DFT results

4H-SiC, H–C defect pair (H_i–C_i), 4H polytype, charge 0, spin 1/2, about Cs symmetry, nucleus: Si with 4 C at 1.81 to 1.89 Å, 2.59 Å from the atom with the most spin, mean of 2 alike / DD-PBE0 on HSE06 geometries / Voronoi spin population of the atom: 0.033 electrons
TiSi2 (titanium silicide) in Fddd, no. 70, C54 phase, b < a < c, (011)[01-1] shear, all other stress components relaxed / DFT-r2SCAN / strain along the plane normal under 1.4% shear: 0.0 % / strain along the plane normal under 3.5% shear: 0.0 % / strain along the plane normal under 7% shear: 0.2 % / strain along the plane normal under 10.5% shear: 0.6 % / strain along the plane normal under 14% shear: 1.2 % / strain along the plane normal under 17.5% shear: 2.0 %
CCHCC_ads on rhodium (211) / r2SCAN+rVV10//rev-vdW-DF2 (remark: the same calculation in rev-vdW-DF2 missed its lab check; the slab's lower magnetic state isn't used) / formation energy relative to CH4(g) and H2(g): 5.26 eV
gaseous CoCp(CO), name: carbonyl(cyclopentadienyl)cobalt / B2GP-PLYP-D3(BJ)//ωB97X-D3(BJ) (remark: not checked against measurements) / adiabatic electron affinity (EA_a): 0.35 eV
Ce-doped polar orthorhombic ZrO2 (Pca2₁) with Ce on 3.12% of cation sites, cell and ions relaxed to zero stress, single Zr31CeO64 SQS cell, single-domain state, 1 along the long axis, 3 along P measured from the fluorite phase / DFT (LDA) (remark: not checked against measurements) / piezoelectric tensor element e33: -1.86 C/m2 / piezoelectric tensor element e31: -1.17 C/m2 / piezoelectric tensor element e32: -1.73 C/m2 / piezoelectric tensor element e15: -0.16 C/m2 / piezoelectric tensor element e24: 0.78 C/m2
interstitial H near the a-HfO2/a-InGaZnO4 interface, 1.0 Å from interface 2 in a-InGaZnO4, bonded to 1 O for q = +1 and to 1 Hf + 1 In for q = -1, EF at the VBM of a-InGaZnO4, relative to H2 molecules / DFT-r2SCAN (remark: one site in one model; not checked against measurements) / ΔHf (q = +1): -2.80 eV
single Cu adatom on suspended graphene with one C vacancy, biaxially stretched by 4% / RPBE on r2SCAN+rVV10 geometries (remark: not checked against measurements; leaving the opening costs more) / Eb for penetration through the sheet, from the landing site: 0.70 eV
dissociation of gaseous In(PH3) into In and PH3 / r2SCAN-D4//ωB97X-D3(BJ) (remark: not checked against measurements) / BDE(0 K): 0.20 eV
beta-Ga2O3 in C2/m, no. 12, oxygen–gallium divacancy (V_O–V_Ga), charge -1, on the Ga site with 4 O at 1.84 to 1.87 Å, the Ga site with 4 O at 1.84 to 1.87 Å, the O site with 3 Ga at 1.84 to 1.94 Å and the Ga site with 4 O at 1.84 to 1.87 Å, atom: Ga with 6 O at 1.88 to 2.19 Å, part of the defect / HSE06 ΔSCF on r2SCAN geometries (remark: such values missed their lab check, which had only other elements) / Ga 2p core-level binding energy shift relative to the average over Ga sites in the perfect crystal: -0.94 eV
polar dissociation of an isolated SiF2ClI molecule to SiFClI⁺ and F⁻ by electron impact / CCSD(T)//ωB97X-D3(BJ) (remark: not checked against measurements) / thermochemical onset at 0 K: 11.09 eV
hydroxylated α-Al2O3(0001), with 15.3 bridging OH per nm², C atom (in CH3AlCl; bonded to 3 H and Al) of the adsorbed product of the step O-H* + AlMe2Cl → O-AlMeCl* + CH4, coverage 0.73 per nm² / HSE06 ΔSCF on r2SCAN+rVV10 geometries (remark: not checked against measurements; the product may have lower forms) / C 1s CLS (reference: C bonded to 3 H and Al in AlMe2Cl gas): -2.71 eV
Si(100)-(2×1), with one H on each dimer atom, Si atom (in Cl3Si; bonded to 3 Cl, and to Si of the surface) of the adsorbed product of the step Si-H* + SiCl4 → Si-SiCl3* + HCl, coverage 0.85 per nm² / r2SCAN on r2SCAN+rVV10 geometries (remark: the product may have lower forms) / Bader charge on Si in the ground state: 1.85 e / net Bader charge of the core-ionized silicon atom, core-hole charge included: 1.31 e / adsorbate Bader electron gain in the core-hole state (overstates charge transfer): 0.56
adsorption system SiH3OC(CF3)(CHC(CF3)(O)) on iridium (111) / optB88-vdW//rev-vdW-DF2 (remark: the same calculation in rev-vdW-DF2 missed its lab check; some starts fell apart, so it may be short-lived) / E_ads (negative if bound): -0.32 eV / ΔEf (references: H2O(g), CH4(g), SiH4(g), HF(g), H2(g)): 8.90 eV
interstitial O2 molecule in amorphous In-Ga-Zn oxide (In:Ga:Zn = 1:3:6), site: beside a void, form at q = 0: triplet O2, metal bonds: none on either O / HSE06 (relaxed in HSE06) (remark: a learned potential made the glass; not checked against measurements, and a related check on crystals missed; one site in one model; includes a lasting rearrangement of the glass) / effective correlation energy U_eff: -0.49 eV
the gas-phase dissociative ionization e⁻ + NbCl5(CO) → NbCl5 + CO⁺ + 2 e⁻ / r2SCAN-D4//ωB97X-D3(BJ) (remark: not checked against measurements) / thermochemical onset at 0 K: 14.21 eV
O-site N dopant in low-density a-InGaZnO4 (4.75 g/cc), O site with d(O–Ga) = 1.83 Å and d(O–In) = 2.10, 2.21 Å in the defect-free cell, εF at CBM, μ = ½E(N2) and ½E(O2) / DFT-r2SCAN (remark: a learned potential made the glass; not checked against measurements, and a related check on crystals missed; a single hole may be bound too weakly; one site in one model) / charged-state formation energy (q = 0): 4.55 eV
YSi (yttrium silicide) in Cmcm, no. 63 / r2SCAN + defect scattering theory (remark: not checked against measurements; this defect holds the excess only below a site fraction of about 2e-10 at 400 °C) / residual resistivity per at.% excess Si in the dilute limit, with Y vacancies as the compensating defect: 114 μΩ·cm
bare tungsten(110), tetrakis(ethylmethylamido)hafnium adsorbed on a full inhibitor layer of butylphosphonic acid (bound by BuPO3H2 → PC4H10O3* + ½ H2; 5.4 per nm²), in-plane cell area 1.48 nm² / rev-vdW-DF2//r2SCAN+rVV10 (remark: not checked against measurements) / molecular E_ads, negative for exothermic adsorption: -0.62 eV
CH* → C* + H* on the Si-terminated (10-12) surface of NbSi2 / harmonic transition-state theory on RPBE//rev-vdW-DF2 / log10 of the forward rate coefficient in s⁻¹ at 200 °C: -3.0 / log10 of the forward rate coefficient in s⁻¹ at 300 °C: -0.1 / log10 of the forward rate coefficient in s⁻¹ at 400 °C: 1.9 / base-10 logarithm of the per-site reverse rate constant in s⁻¹ at 300 °C and unit coverages: 5.2
5-layer stack of MoS2 in AbA BcB CaC BcB CbC stacking, stacking sequence read from the bottom up, capital letters denote anions / rev-vdW-DF2 (remark: not checked against measurements) / average electrostatic potential at the atoms of layer 2 relative to those of layer 1 (layers numbered from the bottom): -52.9 mV / average electrostatic potential at the atoms of layer 3 relative to those of layer 2 (layers numbered from the bottom): -61.3 mV / average electrostatic potential at the atoms of layer 4 relative to those of layer 3 (layers numbered from the bottom): 59.8 mV / average electrostatic potential at the atoms of layer 5 relative to those of layer 4 (layers numbered from the bottom): -9.0 mV
an isolated pair of neutral N and Ge atoms, lowest electronic state found / scalar-relativistic r2SCAN / energy spacing of the two most stable electronic configurations identified at an interatomic distance of 0.125 Å: 0.84 eV / energy spacing of the two most stable electronic configurations identified at an interatomic distance of 0.15 Å: 0.50 eV / energy spacing of the two most stable electronic configurations identified at an interatomic distance of 0.2 Å: 0.04 eV / energy spacing of the two most stable electronic configurations identified at an interatomic distance of 0.25 Å: 0.17 eV / energy spacing of the two most stable electronic configurations identified at an interatomic distance of 0.3 Å: 0.16 eV / energy spacing of the two most stable electronic configurations identified at an interatomic distance of 0.5 Å: 0.91 eV
amorphous indium gallium zinc oxide with an atomic ratio of In:Ga:Zn = 3:1:1, O atom (bonded to 4 In; 3.52 Å from the defect) at interstitial H (charge -1; as a hydroxyl; nearest metals In at 2.7 Å, In at 2.7 Å, In at 3.0 Å, In at 3.3 Å and In at 3.5 Å) / DFT-r2SCAN (remark: such values missed their lab check; a learned potential made the glass; it may ionize in a larger cell; metals trap two of the electrons, and in HSE06 such forms are almost never as stable as charge +1) / ¹⁷O quadrupolar coupling constant C_Q: 2.19 MHz / EFG asymmetry parameter η: 0.32
tetragonal P42/nmc ZrO2 with Sc substituting 6.25% of the cation sites and charge-compensating vacancies on 1.56% of the O sites, lattice-matched to the polar phase's (111) plane under -2% biaxial strain, own minimum-energy orientation, cation disorder from a single Zr30Sc2O63 SQS / DFT-r2SCAN (remark: not checked against measurements) / orientationally averaged ε∞: 5.00
a (110) superlattice of rock-salt MgO and BeO, 3 and 1 cation planes in turn, stress-free, space group Pm, pseudocubic axes a ≤ b / DFT (LDA) (remark: not checked against measurements) / mean Mg polar displacement ⟨ua⟩: 0.029 Å / average Mg polar off-centering along b: 0.029 Å / average polar displacement of Mg along c: 0.113 Å / ionic polarisation (point-charge model, formal valences): 53.3 μC cm⁻²